Compound; System; Functional; Remark; Result
free-standing ZrO₂ slab (parent phase: polar orthorhombic Pca21, orientation: (010), cation layers: 6); polar axis [001], F-substituted surfaces, 1 O per 27 Å² on each face exchanged for 2 F apiece; r2SCAN+rVV10; "not checked against measurements; the k-mesh can miss a band edge"; electron affinity (from the bulk band edge, mean of both faces) 4.47 eV
free-standing (100) slab of tetragonal (P42/nmc) Hf₀.₅Zr₀.₅O₂ with 8 cation layers; Miller indices referred to a 3.6 × 3.6 × 5.2 Å cell, alternating Hf and Zr planes, 3 O each replaced by 2 F per surface per 37 Å² cell; r2SCAN+rVV10; "not checked against measurements; it may have no barrier to the lower form; only metastable; the k-mesh can miss a band edge"; "electron affinity (from the bulk band edge, face with the higher vacuum level) 5.14 eV; electron affinity (from the bulk band edge, face with the lower vacuum level) 4.48 eV"
free-standing HfO₂ slab (parent phase: polar orthorhombic Pca21, orientation: (010), cation layers: 4); polar axis [001], F-substituted surfaces, 2 O per 26 Å² on each face exchanged for 2 F apiece; HSE06 on r2SCAN+rVV10 geometries; "not checked against measurements; it may have no barrier to the lower form; only metastable; the k-mesh can miss a band edge"; "electron affinity (from the bulk band edge, face with the higher vacuum level) 4.85 eV; electron affinity (from the bulk band edge, face with the lower vacuum level) 2.39 eV"
6-cation-layer free-standing (101̄0) slab of hexagonal wurtzite GaN (P63mc); in-plane lattice constants optimized, areas taken before relaxation, unpassivated; r2SCAN+rVV10; "not checked against measurements; the k-mesh can miss a band edge"; electron affinity (from the bulk band edge, mean of both faces) 3.76 eV
a free-standing (101) film of 6 cation layers cut from rutile (P42/mnm) TiO2; 2×1 cell, with 5 HF taken up on each face per 50 Å² cell; one-shot HSE06 on r2SCAN+rVV10 orbitals and geometries; "not checked against measurements; some molecules are loosely bound and turn easily; sensitive to the arrangement of H; one-shot gaps come out too wide in this compound; the k-mesh can miss a band edge"; "electron affinity (mean of both faces) 4.40 eV; calculated band gap (counting any surface states) 3.99 eV"
substrate-free cubic CeO₂ film (Fm-3m fluorite phase, (111) orientation, 5 cation layers); double-sided NH₃ adsorption, 1 per side per 51 Å² cell; one-shot HSE06 on r2SCAN+rVV10 orbitals and geometries; "not checked against measurements; sensitive to the arrangement of H; one-shot gaps come out too wide in this compound; the k-mesh can miss a band edge"; electron affinity (from the bulk band edge, mean of both faces) 1.55 eV
free-standing rutile (P42/mnm) SnO₂(001) slab with 16 cation layers; adsorbate-free; r2SCAN+rVV10; "not checked against measurements; the k-mesh can miss a band edge"; electron affinity (from the bulk band edge, mean of both faces) 4.82 eV
free-standing (110) film of 14 cation layers cut from zinc blende (F-43m) ZnO; indexing cell: 4.5 × 4.5 × 4.5 Å, adsorbates: none; r2SCAN+rVV10; "not checked against measurements; the k-mesh can miss a band edge"; electron affinity (from the bulk band edge, mean of both faces) 5.11 eV
a free-standing (0001) film of 8 cation layers cut from α (corundum, R-3c) Al2O3; indexed on a 4.8 × 4.8 × 13.0 Å cell, with 2 H2O taken up on each face per 20 Å² cell; one-shot HSE06 on r2SCAN+rVV10 orbitals and geometries; "not checked against measurements; some molecules are loosely bound and turn easily; sensitive to the arrangement of H; the k-mesh can miss a band edge"; electron affinity (from the bulk band edge, mean of both faces) 0.05 eV